Calculated properties

Compound & Case & Theory & Remark & Result \\
\hline
pristine Ru(0001) & HfCl4 adsorbed on a full inhibitor layer of benzotriazole (bound by benzotriazole → C6H5N3*; 1.9 per nm²), surface cell area 1.57 nm² & r²SCAN+rVV10 & - & shortest Cl–Ru distance between the molecule and the surface (Cl in the molecule, Ru in the surface) 2.47 Å; shortest Hf–Ru distance between the molecule and the surface (Hf in the molecule, Ru in the surface) 2.94 Å; minimum Hf(molecule)–N(inhibitor) distance 2.05 Å; Hf height of the precursor above the pristine layer's top heavy atom -0.8 Å; q_Bader of the adsorbed molecule -0.24 e \\
model Ru native oxide: disordered RuO2 overlayer on Ru(0001), 3.8 OH per nm² & HfCl4 adsorbed on a full inhibitor layer of acetylacetone (enol) (bound by Hacac + OH* → C5H7O2* + H2O; 2.5 per nm²), less one molecule per cell,, surface cell area 1.57 nm² & r²SCAN+rVV10 & one patch of a glass that a learned potential made & shortest Cl–Ru distance between the molecule and the surface (Cl in the molecule, Ru in the surface) 2.40 Å; shortest Hf–O distance between the molecule and the surface (Hf in the molecule, O in the surface) 2.10 Å; Hf height of the precursor above the pristine layer's top heavy atom -2.6 Å; q_Bader of the adsorbed molecule 0.06 e \\